Simulation summary

rigid-ion Morse (force field) gives monoclinic SnGeSi<sub>6</sub>O<sub>16</sub> (No. 12) a shear modulus (Hill average) of 137.7 GPa, a Young's modulus (Hill average) of 357.2 GPa, a highest zone-centre vibration of the computed cell of 1005 cm⁻¹ and an energy of mixing from GeSi3O8 and SnSi3O8 in the C2/m structure of 9.211 meV/atom.